P-for-Cu substitution at the metastable Σ5 (310)[001] STGB of θ-CuAl2, one solute atom per 0.91 nm² | r²SCAN (remark: not checked against measurements) | Rice-Wang embrittlement energy per solute atom, signed negative for embrittlers and positive for cohesion enhancers, solute not redistributed after cleavage: -0.39 eV | areal change in separation energy caused by the solute, with no solute rearrangement to other sites on the fracture surface: -0.07 J m⁻² | surface segregation energy from a substitutional site in bulk CuAl2, solute left at its as-cleaved site (negative if bound): -1.27 eV
N at the Σ9 (111)/(-1-15)[1-10] asymmetric tilt grain boundary in fcc Cu, one solute atom per 1.00 nm² | PBEsol (remark: only its sign in r2SCAN was checked against measurements) | solute-induced change in the work of separation per solute atom in the Rice-Wang model, lowest-energy site on either fracture surface (negative = embrittling): -1.12 eV
N at the symmetric [1-100] tilt grain boundary with (11-23) boundary plane in hcp Ru, one solute atom per 0.83 nm² | PBEsol (remark: only its sign in r2SCAN was checked against measurements) | solute-induced change in the work of separation per solute atom in the Rice-Wang model, lowest-energy site on either fracture surface (negative = embrittling): -1.35 eV
W at the Ru(0001)/TiN(111) coincidence interface with Ti-terminated TiN, one solute atom per 1.01 nm², matched at 16:13 surface cells, rotated by 13.9°, TiN strained by 0.3% and 0.3% | PBEsol (remark: the same calculation in r2SCAN missed its lab check; an idealized interface, with no sites tried inside the TiN; the conductor would break within itself first) | Rice-Wang change in work of separation per solute atom, solute on the Ru fracture surface (negative if embrittling): -0.28 eV